First-principles data

crystal	space group	system	method	work function φ [eV]
ZrPd$_{2}$	I4/mmm, No. 139	(001) face	r²SCAN	4.5
TaNb$_{2}$B$_{2}$	P4/mbm, No. 127	(210) face	r²SCAN	4.5
Pd$_{5}$InAs	P4/mmm, No. 123	(001) face	r²SCAN	5.2
half-Heusler LiAlSi	-	(110) face	r²SCAN	4.5
KSrCu$_{2}$Sb$_{2}$	P$\bar{3}$m1, No. 164	(10$\bar{1}$3) face	r2SCAN+rVV10	3.6
Nb$_{3}$W	Fm$\bar{3}$m, No. 225	(331) face	r²SCAN	4.2
LiIn$_{2}$Ga$_{4}$	Fmmm, No. 69	(131) face	r²SCAN	3.9
Sc$_{2}$MgAl$_{5}$	P4/mmm, No. 123	(113) face	r2SCAN+rVV10	4.0
Ta$_{6}$AlSn	Pm$\bar{3}$, No. 200	(210) face	GGA-PBEsol	4.4
Ti$_{5}$GeN$_{4}$	P6$_{3}$/mmc, No. 194	(10$\bar{1}$8) face	r²SCAN	3.6
ErIrBe4	F-43m	(110) surface	r²SCAN	3.8
ScS	P6$_{3}$/mmc, No. 194	(10$\bar{1}$2) face	r²SCAN	3.0
InTiNb$_{2}$O$_{6}$	P6$_{3}$/mcm, No. 193	(0001) face	r²SCAN	4.8
ScZr$_{4}$Os$_{5}$	P4/m, No. 83	(121) face	r²SCAN	4.3
Th$_{2}$As$_{3}$S	Pmma, No. 51	(001) face	r2SCAN+rVV10	4.6
HfZrAl$_{5}$Si	Pmma, No. 51	(100) face	r²SCAN	4.1
ScPb$_{3}$	Pm$\bar{3}$m, No. 221	(111) face	r²SCAN	3.9
half-Heusler TiFeSb	-	(110) face	r²SCAN	4.1
Rh$_{2}$H$_{3}$	R$\bar{3}$c, No. 167	(10$\bar{1}$4) face	r²SCAN	5.3
AgWO$_{3}$	Pm$\bar{3}$m, No. 221	(310) face	r²SCAN	4.3
LaSnS	P4/nmm, No. 129	(001) face	r2SCAN+rVV10	4.4
BaIr$_{2}$B$_{2}$	I4/mmm, No. 139	(001) face	r²SCAN	2.2
TiNiCu$_{2}$	I4/mmm, No. 139	(112) face, spin-unpolarized	r²SCAN	4.7
Co$_{2}$AlSi$_{2}$	P3m1, No. 156	(11$\bar{2}$0) face, spin-unpolarized	r²SCAN	5.0